When N interstitial near the Si4O5N2–Si(001) interface (1.5 Å into the Si from interface 2, bonded to 3 Si at charge +1, bonded to 2 Si at charge -1) is calculated with HSE06 hybrid DFT (remark: one site in one model), the net spin moment (charge state -1) is 0.00 μB, the length of the N atom's shortest bond, to Si (charge state -1) is 1.622 Å and the intrinsic atomic orbital (IAO) charge of the N atom (charge state -1) is -1.17 e.
We ran r²SCAN+rVV10 on free-standing monolayer h-BN with a Stone-Wales defect (in a periodic sheet of 72 atoms) and found that its net spin moment is 0.00 μB, its radius of the widest straight channel through the sheet (to the nuclei) is 1.51 Å, its out-of-plane buckling is 1.70 Å and its largest displacement of an atom as the defect relaxes is 0.92 Å.
We ran HSE06 hybrid DFT on Mg on Ga's site with added H near the interface of amorphous HfO2 on amorphous InGaZnO4 (3.1 Å into the amorphous InGaZnO4 from interface 1) (remark: one site in one model) and found that its net spin moment (charge state 0) is 0.00 μB.
When substitutional C on the Si site near the SiO2/4H-SiC(1-100) interface (at a depth of 0.3 Å in amorphous SiO2 from interface 1, with 1 C and 3 O nearest neighbors) is calculated with HSE06 hybrid DFT (remark: one site in one model), the net spin moment (charge state +2) is 0.00 μB, the length of the C atom's shortest bond, to O (charge state +2) is 1.268 Å and the intrinsic atomic orbital (IAO) charge of the C atom (charge state +2) is 0.79 e.
When an N vacancy with added H near the interface of Al2O3 on GaN(0001) (6.2 Å into the GaN from interface 2, the N face, (000-1), of GaN against Al2O3) is calculated with HSE06 hybrid DFT (remark: one site in one model; the passivant doesn't stay bonded at the defect), the net spin moment (charge state +2) is 0.00 μB and the intrinsic atomic orbital (IAO) charge of the H atom (charge state +2) is -0.17 e.
When a Ge dangling bond (backed by three Ge) with P in place of the Ge near the interface of HfO2 on Ge(001) (0.6 Å into the Ge from interface 2, the lower (001) face of Ge against HfO2) is calculated with HSE06 hybrid DFT (remark: one site in one model), the net spin moment (charge state 0) is 0.00 μB, the length of the P atom's shortest bond, to Ge (charge state 0) is 2.361 Å and the intrinsic atomic orbital (IAO) charge of the P atom (charge state 0) is -0.17 e.
When a near-interface V_O–N defect in the m-HfO2(001)/a-SiO2 stack (0.8 Å from interface 2 in m-HfO2) is calculated with HSE06 hybrid DFT (remark: one site in one model), the net spin moment (charge state +5) is 0.00 μB, the length of the N atom's shortest bond, to O (charge state +5) is 1.230 Å and the intrinsic atomic orbital (IAO) charge of the N atom (charge state +5) is 0.34 e.
When H interstitial near the interface between h-BN and monolayer WSe2 (site 0.5 Å deep in the WSe2 monolayer from interface 2, bound to 1 N (charge +1) or to 1 B (charge -1)) is calculated with HSE06+D3(BJ) (remark: one site in one model), the net spin moment (charge state +1) is 0.00 μB, the length of the H atom's shortest bond, to N (charge state +1) is 1.061 Å and the intrinsic atomic orbital (IAO) charge of the H atom (charge state +1) is 0.32 e.
We ran HSE06-D3(BJ) on r²SCAN+rVV10 geometries on one Cl atom on free-standing graphene with a divacancy whose 4 rim atoms each carry one H (as landed) and found that its net spin moment is 1 μB.
We ran HSE06 hybrid DFT on a silicon vacancy (V_Si) in the vicinity of the Si(111)-Si3N4 interface (7.0 Å into Si from interface 1, 4-fold Si-coordinated site) (remark: one site in one model) and found that its net spin moment (charge state 0) is 0.00 μB and its shortest distance across the vacancy, Si-Si (charge state 0) is 2.95 Å.
When one Br atom + pristine 1L-WS2 (1H phase, no substrate) (as landed) is calculated with rev-vdW-DF2 on r²SCAN+rVV10 geometries, the net spin moment is 1 μB.
When gallium atom replacing molybdenum in a free-standing 2H-MoTe2 monolayer is calculated with HSE06 hybrid DFT (remark: the spin is unsure; may be a broken-symmetry spin state; such sites, shapes and spins missed their lab check), the net spin moment (charge -1) is 2 μB.
When an O vacancy with added NH near the interface of amorphous La2O3 on amorphous SiO2 (0.5 Å into the amorphous La2O3 from interface 1) is calculated with HSE06 hybrid DFT (remark: one site in one model; the passivant doesn't stay bonded at the defect; its depth differs with its charge), the net spin moment (charge state +2) is 0.00 μB.
When a V_O–H complex near the interface of Al2O3 with In-terminated InP(001) (0.1 Å into the amorphous Al2O3 from interface 1, the upper cation-terminated (001) face of InP against Al2O3) is calculated with HSE06 hybrid DFT (remark: one site in one model), the net spin moment (charge state +1) is 0.00 μB, the length of the H atom's shortest bond, to Al (charge state +1) is 1.713 Å and the intrinsic atomic orbital (IAO) charge of the H atom (charge state +1) is -0.23 e.
When an O vacancy near the interface of HfO2/SiO2 on Si(001) (model 2) (0.3 Å into the amorphous HfO2 from interface 3, the second interface of SiO2 with HfO2, at a site bonded to 3 Hf) is calculated with HSE06 hybrid DFT (remark: one site in one model; the defect moves or rebonds away from this site), the net spin moment (charge state +2) is 0.00 μB and the shortest distance across the vacancy, Hf-Hf (charge state +2) is 3.24 Å.
We ran HSE06 hybrid DFT on H interstitial near the SiO2–Ge(001) interface (z = 2.4 Å into a-SiO2 (z = 0 at interface 2), nearest bonded atoms 1 O at q = +1 and 1 H at q = -1) (remark: one site in one model; its depth differs with its charge) and found that its net spin moment (charge state +1) is 0.00 μB, its length of the H atom's shortest bond, to O (charge state +1) is 0.975 Å and its intrinsic atomic orbital (IAO) charge of the H atom (charge state +1) is 0.42 e.